1. orthorhombic Ag1 Se3 Sn2 (112) surface (space group Immm): r2SCAN+rVV10 electron work function 4.8 eV
2. SrTi(BO3)2 (space group R-3): r2SCAN meta-GGA calculated energy band gap 3.5 eV
3. MgTa2O6 (space group P42/mnm): r2SCAN meta-GGA shear modulus μ 104 GPa, Young modulus 265 GPa
4. NiSn2 (space group Pnnm): r2SCAN meta-GGA mean formation energy of a set of vacancies 1.37 eV
5. monoclinic Ba2 S8 Zr3 (space group C2/m), neutral sulfur-site vacancy (V_S), μ_S at the S-rich limit: r2SCAN+rVV10 formation energy 3.7 eV
6. Cs4Ca3H10 (space group I4/mmm): r2SCAN meta-GGA average volume per atom 21 Å³ per atom
7. orthorhombic Cu1 Hf1 K1 S3 (space group Cmcm): r2SCAN meta-GGA E_f -1.5 eV per atom
8. wurtz-stannite Cu₂CdSiS₄: HSE06+D3 magnetization M 0.0 Bohr magnetons per atom